First-principles data

* GaN(10-10), with one F on each top Ga and one H on each top N, surface F atom (bonded to Ga, and to Hf of the adsorbate; 0.2 Å above the adsorbate-free surface's top heavy atom; one of 2 alike) beside reacted Hf(NMe2)4 (turned into C8H25HfN4 (with H from the slab, on F)), coverage 1.01 per nm²: r2SCAN+rVV10 (remark: other products may be lower) F–Ga bond length 1.84 Å, r(F_surf–Hf_ads) 2.24 Å
* non-crystalline In–Ga–Zn oxide with [In]:[Ga]:[Zn] = 3:1:2, O atom (bonded to 1 In and 2 Ga; 3.28 Å from the defect) at an O vacancy holding one H (charge -1; as H on metal; the missing O was bonded to 1 In and 2 Zn; nearest metals Zn at 1.8 Å, Zn at 2.0 Å, In at 2.1 Å, In at 3.3 Å and Ga at 3.4 Å): HSE06 on r2SCAN geometries (remark: such values missed their lab check; a learned potential made the glass; it may ionize in a larger cell; metals trap two of the electrons, and in HSE06 such forms are almost never as stable as charge +1) nuclear quadrupole coupling constant C_Q of ¹⁷O 5.41 MHz
* wurtzite AlN co-doped with Mg (8.33% of cation sites) and Ge (8.33% of cation sites), zero stress, one Al₄₀Mg₄Ge₄N₄₈ special quasirandom structure (SQS): HSE06 on r2SCAN+rVV10 geometries (remark: this method missed its lab check) theoretical band gap (counting any defect levels) 4.41 eV
* non-crystalline In–Ga–Zn oxide with [In]:[Ga]:[Zn] = 2:1:3, In atom (bonded to 5 O; to 6 O without the defect; 3.85 Å from the defect) at an O vacancy (charge +2; the missing O was bonded to 1 Ga and 3 Zn; nearest metals Zn at 2.3 Å, Zn at 2.4 Å, Zn at 2.6 Å, Ga at 3.0 Å and Zn at 3.4 Å): LAK on r2SCAN geometries (remark: such values missed their lab check, which had only other elements; a learned potential made the glass) ¹¹⁵In NMR quadrupolar coupling parameter C_Q -356 MHz
* indium aluminum arsenide (InAl₃As₄) (P4̄3m, #215), Li substitutional on Al, chemically ordered alloy, elemental reservoirs (Δμ_i = 0 for all species): DFT-HSE06 (remark: not converged with the cell's size; not checked against measurements) defect formation energy ΔH_D,q (q = -1, E_F = E_V) 2.70 eV
* TaN (P-62m), Br trapped at a vacancy of N, Br next to 5 Ta and 6 N, including the vacancy's formation, Br taken from Br2 gas, removed N referred to the pure element: r2SCAN+rVV10 on rescaled r2SCAN geometries (remark: not checked against measurements) solution energy E_sol excluding zero-point energy 9.20 eV, E_sol incl. r2SCAN ZPE 9.25 eV
* monoclinic Ga₂O₃, Li–Hf defect pair (Li_Ga–Hf_Ga), charge 0, spin 1/2, on the Ga site with 6 O at a mean 2.00 Å and the Ga site with 6 O at a mean 2.00 Å, about C1 symmetry, nucleus: O with 2 Ga at 1.90 to 2.06 Å and 1 Li at 2.13 Å, with the most spin: DFT-HSE06 spin-up minus spin-down p occupation in the atom's PAW sphere 0.707 electrons
* rhombohedral LaAlO3 (R-3c), Sr on La's site next to a vacancy of O, charge +1, atom: Sr with 11 O at 2.58 to 2.79 Å and 3 Al at 3.20 to 3.26 Å, part of the defect: DFT-r2SCAN ground-state partial charge on strontium from Bader analysis 1.60 e
* gaseous CF3CH=CHF, name: (E)-1,3,3,3-tetrafluoropropene: binary-encounter-Bethe (BEB) theory on G0W0 levels//ωB97X-D3(BJ) (remark: this method missed its lab check) total electron ionization (EI) cross-section maximum 10.1 Å²
* alpha-Al₂O₃, Ni interstitial, charge +3, spin 1/2, about Ci symmetry, nucleus: Al with 6 O at 1.80 to 1.98 Å and 1 Ni at 2.28 Å, 2.28 Å from the atom with the most spin, mean of 2 alike: PBEsol on HSE06 geometries ²⁷Al nuclear quadrupole coupling constant (NQCC) -1.41 MHz, N↑ − N↓ in the atom's Voronoi cell -0.002 electrons
* tantalum carbide (Ta₂C) (P3̄m1, #164), Ge diffusing interstitially: optB86b-vdW on r2SCAN geometries (remark: not checked against measurements) migration barrier within the (001) plane 3.50 eV, upper bound on the 3D migration barrier 4.55 eV, transition-state solution energy of Ge, highest saddle, vs. elemental bulk Ge 7.99 eV, true interstitial energy above the ground-state configuration on a host lattice site 0.38 eV, migration barrier for purely interstitial diffusion, without occupying a host lattice site 3.12 eV
* H-covered Si(001)-2×1 with unrebonded SB steps, reaction H(g) + H* → H2(g) (abstraction by a radical) at a surface Si atom at a step's edge, 4.73 nm² cell: r2SCAN+rVV10 ΔE_ZPE of the overall reaction, from separated reactants to separated products 0.06 eV